Formula  Symmetry  Theory  Result
CaCr2O4  Cmcm  r2SCAN+U shifted to the HSE06 gap  onset of direct absorption at 1 per μm 4.38 eV; theoretical onset above band gap 0.11 eV; onset of direct absorption at 10 per μm 4.73 eV; direct absorption at 589 nm 0.00 per μm; efficiency of an ideal solar cell 0.5 μm thick by direct absorption 0.0 %
RhTeS  #14  r²SCAN  interband ε2 (3 eV) 18; interband ε2 (5 eV) 7.1